Simulation summary

Crystal  Symmetry  System  Functional  Remark  Result
La4CuIn3  Pmm2  +0.5% uniaxial strain along [010]  DFT (r2SCAN)  -  lattice constant a 4.588 Å; lattice constant b 4.820 Å; lattice constant c 11.25 Å; density 6.430 g/cm³; mean distance to the nearest neighbour 2.989 Å; shortest distance from La to its first shell of neighbours 3.018 Å
Ti2GaGe3  Amm2, #38  +0.8% biaxial strain in the (001) plane  DFT (r2SCAN)  -  density of states within about 0.2 eV of the Fermi level 0.314 states/eV per atom; energy relative to the unstrained cell 1.911 meV/atom; mean in-plane stress, positive in tension 2.303 GPa
Mg2TiNbO6  R3, #146  -  DFT (PBEsol)  -  magnetic moment 0.10 μB per atom
ScRu2GeP  I4mm, #107  -  TPSS  -  volume 15.8 Å³ per atom
ordered W0.5Mo0.5Ge0.5Si1.5  Cm, #8  -  DFT (PBEsol)  -  lowest optical phonon at the zone centre (negative if imaginary) 151.8 cm⁻¹; electron-phonon coupling constant λ 0.096; electrons' mean free path at 300 K 35.62 nm
ordered Sc0.25Ga0.5Al0.25N  Cmmm, #65  -  GW (G0W0 from r2SCAN)  -  theoretical smallest direct gap 1.638 eV
RuCo2Ag  P3m1, #156  at 9 GPa  optB86b-vdW  -  volume 12.5 Å³ per atom
ordered In0.5Al0.5P0.25Sb0.75  P-4m2, #115  -  DFT (r2SCAN)  -  lattice constant a 4.382 Å; lattice constant c 12.42 Å; density 4.733 g/cm³; mean distance to the nearest neighbour 2.645 Å
ordered LiAlS0.5Se1.5  C2, #5  -  rVV10+U  -  lowest optical phonon at the zone centre (negative if imaginary) 82.89 cm⁻¹
Y2ScInO  P4/mmm  -  hybrid DFT (HSE06)  -  theoretical band gap 0.00 eV
ordered TiNbSe0.5S0.5  Imma, #74  -  r2SCAN+D3(BJ)  without LO-TO splitting  highest zone-center phonon 334 cm⁻¹
TaGeAs  I4mm  -  DFT (PBEsol)  -  formation energy -0.33 eV per atom
Cs2HgSiSe4  I-42m, #121  -  hybrid DFT (HSE06)  -  theoretical smallest direct gap 2.772 eV
BaGaSiF  P4/nmm  on the lattice of BaAlSiF  DFT (r2SCAN)  -  mean distance to the nearest neighbour 2.604 Å; mean distance from the Ga site to its 4 nearest neighbours 2.578 Å
Au5Al  P4/mmm, #123  -  MS1  -  formation energy -0.22 eV per atom
NbAl  Fd-3m, #227  on the lattice of WAl  DFT (LDA)  -  density of states within about 0.2 eV of the Fermi level 0.785 states/eV per atom
HfRuN  P4/nmm, #129  -  PET-MAD-S 1.6 (machine-learned potential)  -  elastic constant C44 143.4 GPa; Poisson's ratio (Hill average) 0.236; longitudinal speed of sound in a polycrystal 6.152 km/s; transverse speed of sound in a polycrystal 3.615 km/s; elastic Debye temperature 514.3 K
Y2AuO2  I4/mmm, #139  -  hybrid DFT (HSE06)  -  volume 17.9 Å³ per atom
Pt2Ni3  R-3m  -  MACE-MPA-0 (machine-learned potential)  without LO-TO splitting  highest zone-center phonon 265 cm⁻¹
Ta2RuAl3  R-3m, #166  -  DFT (PBEsol)  -  resistivity times mean free path, ρλ (in the basal plane) 10.23 10⁻¹⁶ Ω m²; resistivity times mean free path, ρλ (along c) 16.26 10⁻¹⁶ Ω m²; Poisson's ratio (Hill average) 0.267; longitudinal speed of sound in a polycrystal 5.791 km/s; transverse speed of sound in a polycrystal 3.267 km/s; elastic Debye temperature 437.3 K
CaCdF4  P4/mmm  1 + 1 superlattice  PET-MAD-S 1.6 (machine-learned potential)  -  formation energy -3.39 eV per atom
PtAuSn4  P4/mmm  -  r2SCAN+SOC  -  density of states within about 0.2 eV of the Fermi level 0.397 states/eV per atom
NiGa2S4  I-4  -  MACE-MPA-0 (machine-learned potential)  -  bulk modulus 37 GPa
YHgNS  R-3m, #166  -  rVV10  doubtful: the cell is unstable against strain in DFT  elastic constant C11 62.80 GPa; elastic constant C12 8.06 GPa; elastic constant C13 29.61 GPa; elastic constant C33 57.62 GPa; elastic constant C44 -22.34 GPa